Calculated properties

[HSE06-D3(BJ)//r2SCAN+rVV10] amorphous HfO2 with 6.7 OH per nm², reaction [C6H6N]* + GaCl3 → Cl* + [C6H6N]GaCl2 at a full inhibitor layer of aniline (bound by aniline + OH* → C6H6N* + H2O; 4.2 per nm²), 1.19 nm² cell (remark: not checked against measurements; in the adsorbed product the ligand only bridges to the surface; one patch of a glass that a learned potential made): energy change of reaction from isolated reactants to adsorbed products = -1.36 eV